DFT results

triclinic Ba4IrO7 (#2)
functional: r²SCAN
net moment: 0.0 μB/atom

cubic Mg2Cd2OF6 (#227)
functional: r2SCAN+rVV10
net moment: 0.0 μB/atom

La3Sb2Se3 (P4/nmm)
functional: GGA-PBEsol
net moment: 0.0 μB/atom

Cs2Ni3Ge5 (R-3m)
functional: r2SCAN+rVV10
net moment: 0.0 μB/atom

orthorhombic SrCaTeSe (#59)
functional: r2SCAN+rVV10
net moment: 0.0 μB/atom

orthorhombic CsAg2I3 (#63)
functional: r2SCAN+rVV10
net moment: 0.0 μB/atom

Tl3AsO4 (P63)
functional: HSEsol
net moment: 0.0 μB/atom

orthorhombic NaPdSn (#62)
functional: r²SCAN
net moment: 0.0 μB/atom

tetragonal CsNi10Sn2Te4 (#123)
functional: r2SCAN+rVV10
remark: the magnetic order is undecided
net moment: 0.1 μB/atom

HfTi5C4 (C2/m)
functional: r²SCAN
net moment: 0.0 μB/atom

tetragonal CaZrSb (#129)
functional: r2SCAN+rVV10
net moment: 0.0 μB/atom

orthorhombic Sr3GeS4 (#31)
functional: HSE
net moment: 0.0 μB/atom

monoclinic RbMo3O6 (#11)
functional: r²SCAN
net moment: 0.0 μB/atom

hexagonal DyRhIn (#189)
functional: r²SCAN
remark: 4f moments left out
net moment: 0.0 μB/atom

cubic Nd2CdTe4 (#227)
functional: r²SCAN
remark: 4f moments left out
net moment: 0.0 μB/atom

BaGeC (Immm)
functional: r²SCAN
net moment: 0.0 μB/atom

rhombohedral Ca12Y18ZnGe18 (#166)
functional: r²SCAN
remark: the magnetic order is undecided
net moment: 0.1 μB/atom

tetragonal Zr2WCd2 (#139)
functional: r²SCAN
net moment: 0.0 μB/atom

Mn3Pd2 (P2/m)
functional: r2SCAN+rVV10
net moment: 0.0 μB/atom

orthorhombic HoSc3Se (#63)
functional: r²SCAN
remark: 4f moments left out
net moment: 0.0 μB/atom

orthorhombic Nd2PmPa3O12 (#70)
functional: r²SCAN
remark: 4f moments left out
net moment: 0.0 μB/atom

hexagonal FeNiSb (#189)
functional: GGA-PBEsol
net moment: 0.8 μB/atom
experiment: FeNiSb (C1_b half-Heusler, F-43m): saturation moment per atom 0.787 μB

orthorhombic Sr2NiCu (#38)
functional: r²SCAN
net moment: 0.0 μB/atom

monoclinic Hf2GeO5 (#14)
functional: HSE
net moment: 0.0 μB/atom